First-principles data

[DD-RSH-CAM] wurtzite zinc oxide (P63mc), substitutional bromine impurity at the oxygen site: shortest Br–Zn bond length, q = +1 = 2.42 Å, off-centre displacement of the Br atom at charge +1 = 0.09 Å